| crystal | symmetry | system | method | magnetic moment [μB per atom] |
|---|---|---|---|---|
| Co2Ti | Cmmm | - | DFT (PBEsol) | 0.09 |
| VHf2S2Se4 | P-3m1 | -1.6% uniaxial strain along [0001] | r²SCAN+rVV10 | 0.12 |